crystal; case; functional; effective coordination number of F; average bond length of F [Å]
antipolar Pbca polymorph of HfO₂ containing 6.25% gadolinium in its cation sublattice and 3.12% fluorine in its anion sublattice; cell and ions relaxed to zero stress, single Hf₃₀Gd₂O₆₂F₂ SQS cell; r²SCAN+rVV10; 3.0; 2.205